First-principles data

r²SCAN on r²SCAN+rVV10 geometries run on bare cubic TaN(100), distorted, surface Ta atom (bonded to 5 N, and to N of the adsorbate; 0.5 Å below the adsorbate-free surface's top heavy atom; one of 3 alike) beside intact adsorbed ZrCp(NMe2)3, coverage 0.65 per nm² (remark: the thin slab distorts; the surface is metastable, as it has a lower form) finished: Q_Bader of Ta (ground state) = 1.86 e, Bader charge on Ta in the core-hole state, including the charge of the hole = 1.34 e, spread of initial-state Ta 4f7/2 binding-energy shifts over like sites (maximum minus minimum) = 0.17 eV